DFT results

Calculations on Fe on the Mn site (FeMn) in a sheet of manganese disulfide (MnS2) (8.33% Fe substitution) with HSEsol (remark: doubtful: the k-mesh, or the interpolation on it, may be too coarse) yield an electron affinity of 5.7 eV. With DFT (r2SCAN), we obtain for Y on the In site (YIn) in a sheet of indium(III) chloride (InCl3) (site fraction 1/8) an electron affinity of 4.0 eV. Calculations on the (110) surface plane of Ga2SiSe (space group I-42d) (4.0 Å thick film) with r²SCAN+rVV10 yield an electron affinity of 3.8 eV. With DFT (r2SCAN), we obtain for the (010) surface plane of α-rubidium telluride (space group Pnma) (11.0 Å thick film) an electron affinity of 1.3 eV. Measurements on Rb2Te (phase not stated) find an electron affinity of 0.5 eV. With HSE06@PBE, we obtain for an atomically thin sheet of SnPbTe2 (space group Amm2) (1L) (remark: doubtful) an electron affinity of 3.1 eV. With DFT (LDA), we obtain for an atomically thin sheet of La2GeI2 (space group R-3m) (1L) an electron affinity of 4.7 eV. Calculations on an atomically thin sheet of CrPO5 (space group P4/n) (1L) with DFT (LDA) yield an electron affinity of 5.9 eV. Calculations on the (010) surface plane of Pb3S2Se (space group C2/c) (19.0 Å thick film) with GAM yield an electron affinity of 3.9 eV. Calculations on the (11-20) surface of CdHg3Se2Te2 (space group R3m) (8.9 Å film) with hybrid DFT (HSE06) yield an electron affinity of 4.2 eV. With DFT (r2SCAN), we obtain for the (010) surface plane of Tl3Fr2I5 (space group C2/m) (10.1 Å thick film) an electron affinity of 1.6 eV. Calculations on the (11-20) surface plane of Sc2CS (space group P6_3/mmc) (5.1 Å thick film) with DFT-PBEsol yield an electron affinity of 3.5 eV. With MS-PBEl, we obtain for the (10-10) surface of AlGeO3 (space group P-31m) (8.4 Å film) an electron affinity of 3.1 eV. Calculations on the (010) surface of Cu2HgIn2S5 (space group Cm) (5.9 Å film) with DFT (r2SCAN) yield an electron affinity of 4.7 eV. Calculations on the (11-20) surface of CuZnAs (space group P63mc) (8.2 Å film) with r²SCAN+SOC yield an electron affinity of 4.2 eV. With HSEsol, we obtain for an atomically thin sheet of GaAuBrI3 (space group P1) (number of layers: 2) (remark: doubtful) an electron affinity of 4.3 eV. With HSE06+D3(BJ), we obtain for an atomically thin sheet of platinum ditelluride (PtTe2) (space group P6_3mc) (number of layers: 2) (remark: doubtful) an electron affinity of 4.2 eV.